First-principles data

Compound	Space group	Case	Functional	Remark	Emission peak if radiative (electron capture at charge +2) [eV]
tetragonal MgZnSe2	P-4m2, #115	Nb_Mg, chemically ordered alloy	r²SCAN+rVV10 with HSE06 band edges	such peaks were too low in GaN	1.71